Calculated properties

1. Al$_{2}$Na$_{2}$S$_{3}$Te (space group C2): PBEsol+D3(BJ) (remark: doubtful: it includes the strain energy of another functional's geometry) energy of formation -1.10 eV per atom
2. AlGaPdRu (space group F$\bar{4}$3m): LDA energy of formation -0.65 eV per atom
3. Ca$_{5}$SrS$_{2}$Se$_{4}$ (space group C2/m): PBEsol static permittivity 12.1
4. AlInAu$_{2}$S$_{2}$Se$_{2}$ (space group C2), -2% (010) biaxial strain: HSE06 calculated band gap 2.58 eV
5. Co3Al2Ge2 (space group Immm): HSE06 volume 12.5 Å³ per atom
6. IrLiS$_{2}$ (space group P$\bar{3}$m1): PET-OMAD-S (machine-learned potential) volume 15.6 Å³ per atom
7. MgCu2SiTe4 (space group I-42m, tetragonal): PBEsol elastic constant C13 44.71 GPa, elastic constant C33 69.04 GPa, elastic constant C44 28.19 GPa, Poisson's ratio (Hill average) 0.329, longitudinal speed of sound in a polycrystal 3.947 km/s, transverse speed of sound in a polycrystal 1.995 km/s
8. CaNi2GaSi (space group I4mm): r²SCAN density of states within about 0.2 eV of the Fermi level 0.597 states/eV per atom, Drude plasma energy (mean over directions) 5.322 eV, Drude plasma energy (in the basal plane) 5.473 eV, Drude plasma energy (along c) 5.004 eV, resistivity times mean free path, ρλ (mean over directions) 9.841 10⁻¹⁶ Ω m², resistivity times mean free path, ρλ (in the basal plane) 8.553 10⁻¹⁶ Ω m²
9. Bi$_{2}$Li$_{4}$RbCs (space group Pmm2): HSE06 calculated band gap 0.75 eV
10. rock-salt ZnSe: r²SCAN+D3(BJ) (remark: doubtful: it includes the strain energy of another functional's geometry) energy of formation -0.54 eV per atom [expt.: ZnSe (F-43m): formation enthalpy = -163 kJ/mol (298 K)]
11. SnS2 (space group R-3m), +0.8% biaxial strain in the (0001) plane: mTASK calculated smallest direct gap 2.683 eV [expt.: unstrained SnS2 (CdI2 type (C6), P-3m1): smallest direct gap = 2.88 eV (direct transition, optical absorption)]
12. IrRh$_{3}$ (space group Pm$\bar{3}$m), under uniaxial strain of +1.5% in the [001] direction: PET-OMat-S (machine-learned potential) lowest optical phonon at the zone centre (negative if imaginary) 138.2 cm⁻¹